First-principles data

Task: estimate the r2SCAN+rVV10 shifted to the HSE06 gap result for PON$_9$ in P2$_1$/c.
Answer: refractive index n (λ → ∞) 1.81, high-frequency relative permittivity 3.27, n(589 nm) 1.85, static electronic birefringence 0.317, birefringence Δn at 589 nm 0.346 and Abbe number V$_d$ 29

Q: What does r2SCAN give for MgPd$_2$Si in Pnma?
A: The free-carrier plasma frequency is 4.18 eV, the root mean square (RMS) electron velocity on the Fermi surface is 5.38 ×10⁵ m/s, the figure of merit ρ$_{0λ}$ is 16.0 ×10⁻¹⁶ Ω m², the smallest principal plasma frequency is 4.06 eV, the ω$_p$,max is 4.29 eV and the ρ$_{0λ}$ along the best axis is 15.0 ×10⁻¹⁶ Ω m².

Task: estimate the r2SCAN result for Ba4Sr4Cu7CoO24 in Cm.
Answer: mean Bader atomic volume of barium 19.6 Å^3, mean Bader atomic volume of strontium 15.2 Å^3, mean Bader atomic volume of copper 7.3 Å^3, mean Bader atomic volume of cobalt 6.6 Å^3 and mean Bader atomic volume of oxygen 11.5 Å^3

Task: estimate the r2SCAN result for Sc$_{12}$Co$_6$Pt in Im-3.
Answer: principal component of the electric field gradient at the scandium site 2.00 ×10²¹ V/m², quadrupole asymmetry parameter for scandium 0.66, magnitude of the Sc quadrupole coupling constant 10.6 MHz, highest-frequency Sc NQR line 2.17 MHz, principal component of the electric field gradient at the cobalt site 4.39 ×10²¹ V/m² and quadrupole asymmetry parameter for cobalt 0.54

Task: estimate the r2SCAN result for Y$_2$SnN in R-3m.
Answer: D(E$_F$) with spin-orbit interaction 0.27 per eV per atom

Task: estimate the r2SCAN result for CaLa$_2$Ta$_2$N$_6$ in I4/mmm.
Answer: number of electrons in occupied 2p states per N atom 4.1 and occupied N 2p band centre relative to the VBM -3.07 eV

Q: What does r2SCAN give for Sr$_6$RhAu$_3$ in P2$_1$/c?
A: The Sr 4d PDOS at E$_F$ (states/eV/Sr atom) is 0.44, the Rh 4d PDOS at E$_F$ (states/eV/Rh atom) is 0.12 and the Au 5d PDOS at E$_F$ (states/eV/Au atom) is 0.019.

Task: estimate the r2SCAN result for ZrNiBN in P4/nmm.
Answer: worst-axis resistivity scaling figure of merit ρ$_0$ × λ 15.8 ×10⁻¹⁶ Ω m²